Calculated properties

CoIr4Al5 in P4/mmm was studied in DFT-r2SCAN, where its modulus of the Co atomic spin moment with SO coupling equals 0.84 μ_B.
Within r2SCAN+rVV10, RbK2In3I6 (rubidium potassium indium iodide) in C2/m is found to have a minimum In–I interatomic distance of 3.41 angstrom, a minimum K–I interatomic distance of 3.48 angstrom and a minimum Rb–I interatomic distance of 3.58 angstrom.
CsUNbO6 (cesium uranium niobium oxide) in P2_1/c was studied in DFT-r2SCAN, where its Pugh's ratio B/G equals 1.97, its longitudinal sound velocity vL equals 3.23 km/s, its vt equals 1.78 km/s, its Debye velocity equals 1.98 km/s, its θ_Debye equals 221 K and its lower limit of lattice thermal conductivity equals 0.53 W/m-K.
Within r2SCAN+rVV10, Bi3 Cl4 Eu1 O4 in Pmm2 is found to have an absolute difference between majority- and minority-spin VBM energies of 0.09 eV and a spin splitting between the conduction band edges of 2.99 eV.
Within r2SCAN+U+rVV10 shifted to the HSE06 gap, Br4 Cl2 Mn1 Tl2 in I4/mmm is found to have an index of refraction at 589 nm for light polarized perpendicular to the c-axis of 3.39 and a refractive index n in the crystallographic c direction at λ = 589 nm of 2.70.
Within DFT-r2SCAN, Li2SrZrO4 (lithium strontium zirconium oxide) in I-42m is found to have a volume per atom of 12.7 Å3/atom.
K3LiZn2F9 (potassium lithium zinc fluoride) in P-3m1 was studied in DFT-r2SCAN, where its calculated bandgap energy equals 0.00 eV.
C26H26Br2CuN6O2S2 in P-1 was studied in r2SCAN+rVV10 shifted to the HSE06 gap, where its refractive index in the long-wavelength limit equals 1.81, its electronic contribution to the dielectric constant equals 3.28, its refractive index at 589 nm equals 1.86, its long-wavelength birefringence equals 0.284, its birefringence at a wavelength of 589 nm equals 0.314 and its lowest photon energy with direct absorption coefficient α_dir ≥ 1 μm⁻¹ equals 3.59 eV.
BiFeCr2O8 (bismuth iron chromium oxide) in C2/m was studied in r2SCAN+U, where its formation energy from the elements equals -1.62 eV atom⁻¹.
The Mössbauer hyperfine parameters of 193Ir in AgIrO4 (silver iridium oxide) in P-1 was studied in DFT-r2SCAN, where its Ir Mössbauer isomer shift with respect to iridium metal equals 0.21 mm/s.
Within DFT-r2SCAN, Eu2CuO4 (europium copper oxide) in I4/mmm is found to have a net magnetization of 0.00 μ_B/atom.
Zr6FeP2 (zirconium iron phosphide) in P-62m was studied in DFT-r2SCAN, where its EFG Vzz (Fe) equals 0.90 ×10²¹ V/m², its ηQ(Fe) equals 0.60, its EFG Vzz (P) equals -0.17 ×10²¹ V/m² and its ηQ(P) equals 0.28.
Within DFT-r2SCAN, PdNb3S6 (palladium niobium sulfide) in R-3 is found to have a mean Bader effective charge QB of Pd of 0.38 e, a mean Bader effective charge QB of Nb of 1.76 e and a mean Bader effective charge QB of S of -0.94 e.
Ba3SrMg3 in Cmmm was studied in DFT-r2SCAN, where its volume per atom equals 45.9 Å3/atom.
the Rh-Pt-Zn compound Rh4Pt3Zn in C2/m was studied in DFT-r2SCAN, where its EFG Vzz (Zn) equals 0.50 ×10²¹ V/m², its ηQ(Zn) equals 0.31, its magnitude of the Zn quadrupole coupling constant equals 1.47 MHz and its frequency of the uppermost Zn NQR line equals 0.432 MHz.
Within DFT-HSE06, In8 S3 Te12 in C2/c is found to have a calculated direct band gap of 1.64 eV, a calculated band gap including spin-orbit coupling of 1.55 eV and a calculated direct band gap with SOC of 1.57 eV.